Calculated properties

- Co-Mn-Fe compound Co<sub>6</sub>Mn<sub>5</sub>Fe (C2/m, No. 12): MEAM (force field) G<sub>H</sub> 62.13 GPa, aggregate Young's modulus Y (VRH) 167.1 GPa, VRH Poisson's ratio 0.345, longitudinal wave speed c<sub>L</sub> in a polycrystal 5.639 km/s, polycrystalline shear wave velocity 2.744 km/s, θ<sub>D</sub> from elastic constants 407.0 K
- MgCd<sub>2</sub>SSe<sub>2</sub> (Cm, No. 8): PET-OMat-S+D3(BJ) (machine-learned potential) G<sub>H</sub> 14.84 GPa, aggregate Young's modulus Y (VRH) 40.69 GPa, VRH Poisson's ratio 0.370, longitudinal wave speed c<sub>L</sub> in a polycrystal 3.964 km/s, polycrystalline shear wave velocity 1.798 km/s, θ<sub>D</sub> from elastic constants 202.5 K
- cadmium indium oxide (Cd<sub>2</sub>In<sub>2</sub>O<sub>5</sub>) (R3m, No. 160): MACE-MPA-0 (machine-learned potential) G<sub>H</sub> 26.11 GPa, aggregate Young's modulus Y (VRH) 72.90 GPa, elastic stiffness c11 157.9 GPa, elastic stiffness c12 118.4 GPa, elastic stiffness c13 79.60 GPa, elastic stiffness c33 179.4 GPa
- Zn4SSe3 (P3m1): PET-OMat-S (machine-learned potential) G<sub>H</sub> 27.94 GPa, aggregate Young's modulus Y (VRH) 72.15 GPa, elastic stiffness c11 96.37 GPa, elastic stiffness c12 41.77 GPa, elastic stiffness c13 32.17 GPa, elastic stiffness c33 113.5 GPa
- Pd-Al compound Pd<sub>7</sub>Al (I4/mmm, No. 139): SevenNet-l3i5 (machine-learned potential) G<sub>H</sub> 48.19 GPa, aggregate Young's modulus Y (VRH) 132.6 GPa, elastic stiffness c11 207.5 GPa, elastic stiffness c12 163.9 GPa, elastic stiffness c13 160.2 GPa, elastic stiffness c33 222.1 GPa
- CdGeTeO<sub>6</sub> (P-31c, No. 163): MACE-MPA-0 (machine-learned potential) G<sub>H</sub> 51.24 GPa, aggregate Young's modulus Y (VRH) 133.9 GPa, highest Γ-point phonon frequency of the simulation cell 699.8 cm⁻¹, relative energy vs. P312 ordering 0.428 meV per atom, VRH Poisson's ratio 0.306, longitudinal wave speed c<sub>L</sub> in a polycrystal 5.510 km/s
- Zr2Ir3CuSi4 (P-4m2): PET-OMat-S (machine-learned potential) G<sub>H</sub> 44.32 GPa, aggregate Young's modulus Y (VRH) 123.1 GPa, elastic stiffness c11 215.8 GPa, elastic stiffness c12 153.8 GPa, elastic stiffness c13 169.0 GPa, elastic stiffness c33 265.2 GPa
- AlNbRu4Co2 (Pmm2): SevenNet-0 (machine-learned potential) (remark: doubtful: it relaxed to a cell whose proportions differ from the given one's by over 8%) G<sub>H</sub> 29.78 GPa, aggregate Young's modulus Y (VRH) 85.38 GPa, VRH Poisson's ratio 0.434, longitudinal wave speed c<sub>L</sub> in a polycrystal 5.103 km/s, polycrystalline shear wave velocity 1.746 km/s, θ<sub>D</sub> from elastic constants 247.4 K
- Zr-Co compound Zr<sub>4</sub>Co (Ibam, No. 72): EAM (force field) G<sub>H</sub> 28.20 GPa, aggregate Young's modulus Y (VRH) 77.99 GPa, VRH Poisson's ratio 0.383, longitudinal wave speed c<sub>L</sub> in a polycrystal 4.632 km/s, polycrystalline shear wave velocity 2.019 km/s, θ<sub>D</sub> from elastic constants 248.7 K
- Re-Fe compound Re<sub>13</sub>Fe<sub>3</sub> (Amm2, No. 38): MACE-MPA-0 (machine-learned potential) G<sub>H</sub> 111.7 GPa, aggregate Young's modulus Y (VRH) 295.6 GPa, VRH Poisson's ratio 0.323, longitudinal wave speed c<sub>L</sub> in a polycrystal 4.775 km/s, polycrystalline shear wave velocity 2.442 km/s, θ<sub>D</sub> from elastic constants 335.3 K
- CaPtPdGe2 (I-4m2), on the lattice of CaCoPdGe2: PET-OMat-S (machine-learned potential) G<sub>H</sub> 19.53 GPa, aggregate Young's modulus Y (VRH) 55.66 GPa, elastic stiffness c11 148.2 GPa, elastic stiffness c12 91.93 GPa, elastic stiffness c13 121.2 GPa, elastic stiffness c33 179.7 GPa
- PbBiPO<sub>6</sub> (P312, No. 149), on the lattice of BaBiPO6: SevenNet-0 (machine-learned potential) G<sub>H</sub> 25.61 GPa, aggregate Young's modulus Y (VRH) 68.31 GPa, elastic stiffness c11 152.7 GPa, elastic stiffness c12 90.34 GPa, elastic stiffness c13 25.58 GPa, elastic stiffness c33 85.08 GPa